Computed values

tetragonal PdIrBa$_2$Ge (P4/nmm) by r2SCAN meta-GGA => enthalpy of formation -0.59 eV/atom
tetragonal Sn$_4$AuPt$_3$Y$_2$ (P$\bar{4}$m2) by r2SCAN meta-GGA => enthalpy of formation -0.76 eV/atom
monoclinic MoSb$_2$Se (P2$_1$/c) by r2SCAN meta-GGA => enthalpy of formation -0.31 eV/atom
triclinic Fe$_2$Rb$_2$Br$_7$ (P1) by r2SCAN+U+rVV10 => enthalpy of formation -1.18 eV/atom